First-principles data

| Compound | Space group | Case | Functional | Remark | Result |
|---|---|---|---|---|---|
| vanadium disilicide | No. 180 | (10-10) surface plane, outer planes as cut: Si/V2/Si/Si2 at depths of 0.0/0.7/1.4/2.0 Å | r2SCAN+rVV10//rev-vdW-DF2 | not checked against measurements | surface energy (at mid-range chemical potentials) 2.95 J/m2 |
| unsupported (001) thin film of I41/amd anatase TiO2 with a thickness of 6 metal-atom layers | - | 2×2 cell, with 3 × (O replaced by 2 F) on each face per 57 Å² cell | r2SCAN on r2SCAN+rVV10 geometries | not checked against measurements | surface energy (mean of both faces, relative to the crystal and free HF and H2O at 0 K) -0.47 J/m2; energy change from the bare film (per O replaced by 2 F, taking up HF and giving off H2O, negative if favorable) -1.952 eV; magnitude of the difference between its faces' vacuum levels 0.00 eV |
| isolated slab with 8 metal-atom layers built from bulk ferroelectric Pca21 HfO2 in the (110) orientation | - | polar axis c, with 3 × (O added as a peroxide) on each face per 36 Å² cell | LDA on r2SCAN+rVV10 geometries | not checked against measurements | surface energy (mean of both faces, relative to the crystal and free O2 at 0 K) 1.91 J/m2; energy relative to the bulk monoclinic (P21/c) phase and free O2 at 0 K 591.8 meV per cation; energy of the crystal that it was cut from relative to the bulk monoclinic (P21/c) phase 48.6 meV per cation; energy change from the bare film (per O added as a peroxide, taking up O2, negative if favorable) 0.027 eV; magnitude of the difference between its faces' vacuum levels 0.38 eV |
| unsupported (100) nanosheet comprising 6 cationic layers of m-ZrO2 (P21/c) | - | bare | LDA on r2SCAN+rVV10 geometries | not checked against measurements | surface energy (mean of both faces) 1.82 J/m2; energy relative to the bulk monoclinic (P21/c) phase 523.7 meV per cation; magnitude of the difference between its faces' vacuum levels 0.00 eV |